Calculated properties

formula	symmetry	system	theory	remark	result
Ti2SSe3	Pmm2	-	HSE06	doubtful	calculated band gap 0.24 eV
monoclinic Ca₃CuRh	P2₁/m, no. 11	-	PET-OMAD-S (machine-learned potential)	-	shear modulus (Hill average) 17.76 GPa; Young's modulus (Hill average) 46.69 GPa; Poisson's ratio (Hill average) 0.314; longitudinal speed of sound in a polycrystal 4.045 km/s; transverse speed of sound in a polycrystal 2.106 km/s; elastic Debye temperature 244.0 K
rhombohedral BrF₂Na	R-3m, no. 166	under biaxial strain of -2.4% in the (0001) plane	r²SCAN	-	calculated band gap 1.64 eV
YScTl2Se4	P2/m	-	PBEsol	-	lowest optical phonon at the zone centre (negative if imaginary) 33.51 cm⁻¹
tetragonal MgPRb	P4/nmm, no. 129	-	LDA	-	mean electron effective mass 0.24 m_e
monoclinic Ga₄GeSb₂Te	Cm, no. 8	-	SevenNet-0+D3(BJ) (machine-learned potential)	-	volume 27.8 Å³/atom
orthorhombic Ag₅Si	Amm2, no. 38	uniaxial strain ∥ [100]: +2%	SOGGA	-	density of states within about 0.2 eV of the Fermi level 0.313 states/eV per atom
hexagonal Fe₂InN	P6₃/mmc, no. 194	-	PBEsol	without LO-TO splitting	highest zone-center phonon frequency 496 cm-1
rhombohedral Bi₂CaLi₂Na₂	R-3m, no. 166	-	PET-MAD-S 1.6 (machine-learned potential)	-	bulk modulus 25 GPa
trigonal InNi₂PdSb	P3m1, no. 156	biaxially strained by +3% in the (0001) plane, cell otherwise fixed	r²SCAN	-	density of states within about 0.2 eV of the Fermi level 0.547 states/eV per atom; energy relative to the unstrained cell 28.56 meV/atom; mean in-plane stress, positive in tension 8.585 GPa
trigonal Al₂MoTi₃	P-3m1, no. 164	-	EAM (force field)	-	bulk modulus 104 GPa
monoclinic Ag₃BiTe₄	C2/m, no. 12	-	PET-OMat-S (machine-learned potential)	without LO-TO splitting	highest zone-center phonon frequency 162 cm-1
monoclinic AuCaGeNaS₄	C2, no. 5	-	r²SCAN	-	formation energy -1.04 eV/atom
FrKNaBi	P-3m1	-	PET-MAD-S 1.6 (machine-learned potential)	-	bulk modulus 11 GPa
orthorhombic FeMn₆Pd	Pmm2, no. 25	-	PBEsol	-	formation energy 0.05 eV/atom
monoclinic LuN₂OTa	P2₁/c, no. 14	-	r²SCAN	-	hole mass (harmonic mean over directions) 1.382 m_e